tetragonal Sc₃Y₂ [I4/mmm], (110) surface, 9.5 Å film by PET-OMAD-S (machine-learned potential) => specific surface energy 0.95 J m-2
tetragonal barium aluminum sulfide (BaAl₂S₄) [I422], (100) surface, 11.5 Å film by DFT-r2SCAN => specific surface energy 0.27 J m-2
tetragonal Hf₃Mn₄Ta [P4/mmm], (110) surface, 8.7 Å film by PET-OMat-S (machine-learned potential) => specific surface energy 1.98 J m-2
orthorhombic LaO₂ [Amm2], (010) surface, 5.6 Å film by DFT-r2SCAN => specific surface energy 1.16 J m-2
orthorhombic Au₂Nb [Cmcm], (001) surface, 4.8 Å film by DFT (LDA) (remark: doubtful: it includes the strain energy of another functional's geometry) => specific surface energy 1.52 J m-2
tetragonal GeLaNPd [P4/nmm], (100) surface, 3.9 Å film by DFT-r2SCAN => specific surface energy 0.96 J m-2
tetragonal AgCu₃ [P4/nmm], (100) surface, 8.2 Å film by DFT-r2SCAN => specific surface energy 1.48 J m-2
TiCu2Al [Fm-3m], (110) surface, 6.3 Å film by DFT-r2SCAN => specific surface energy 1.96 J m-2
Cu2CdGeS3Te [Cm], (010) surface, 15.8 Å film by r²SCAN-L (remark: doubtful: it includes the strain energy of another functional's geometry) => specific surface energy 0.43 J m-2
SrCu2SiS4 [I-42m], (100) surface, 12.3 Å film by r²SCAN+SOC (remark: doubtful: it includes the strain energy of another functional's geometry) => specific surface energy 0.43 J m-2
orthorhombic Ag₆Au₅Cu [Immm], (001) surface, 12.0 Å film by PET-OMat-S (machine-learned potential) => specific surface energy 0.82 J m-2
hexagonal HfPo [P6₃/mmc], (11-20) surface, 3.7 Å film by WC => specific surface energy 0.82 J m-2